First-principles data

Cu<sub>2</sub>InBSe<sub>4</sub> [I-42m, #121]
functional: r²SCAN
G-modulus: 33 GPa
modulus of elasticity: 87 GPa

olivine-type Ca<sub>2</sub>SiSe<sub>4</sub>
functional: r²SCAN
G-modulus: 17 GPa
modulus of elasticity: 44 GPa

Ho<sub>3</sub>GaS<sub>6</sub> [Cmc2<sub>1</sub>, #36]
functional: r²SCAN
G-modulus: 34 GPa
modulus of elasticity: 89 GPa

SrSe3 [Pc]
functional: r²SCAN+rVV10
G-modulus: 14 GPa
modulus of elasticity: 37 GPa

HfFe<sub>6</sub>Al<sub>6</sub> [Immm, #71]
functional: r²SCAN
G-modulus: 98 GPa
modulus of elasticity: 236 GPa

ScInS<sub>3</sub> [Fddd, #70]
functional: r²SCAN+rVV10
G-modulus: 34 GPa
modulus of elasticity: 84 GPa

RuPt<sub>3</sub> [P4/nmm, #129]
functional: r²SCAN
G-modulus: 91 GPa
modulus of elasticity: 247 GPa

rock-salt YAs [Fm-3m]
functional: r²SCAN+rVV10
G-modulus: 59 GPa
modulus of elasticity: 143 GPa

Cs2KMoF6 [Fm-3m]
functional: r²SCAN+U
G-modulus: 18 GPa
modulus of elasticity: 48 GPa

Er<sub>5</sub>As<sub>4</sub>Se [Immm, #71]
functional: r²SCAN
G-modulus: 62 GPa
modulus of elasticity: 150 GPa

Pd14GaSi [P4/mmm]
functional: r²SCAN
G-modulus: 32 GPa
modulus of elasticity: 92 GPa

Sr4SnN4 [P-1]
functional: r²SCAN+U
G-modulus: 34 GPa
modulus of elasticity: 88 GPa

Y<sub>4</sub>BiS<sub>2</sub> [Cmcm, #63]
functional: r²SCAN
G-modulus: 40 GPa
modulus of elasticity: 102 GPa

spinel Na<sub>2</sub>WO<sub>4</sub>
functional: r²SCAN+U
G-modulus: 34 GPa
modulus of elasticity: 86 GPa

Ag2FeSiSe4 [Pmn21]
functional: r²SCAN
G-modulus: 16 GPa
modulus of elasticity: 43 GPa

Sr<sub>5</sub>MoN<sub>5</sub> [C2/m, #12]
functional: r²SCAN+rVV10
G-modulus: 25 GPa
modulus of elasticity: 64 GPa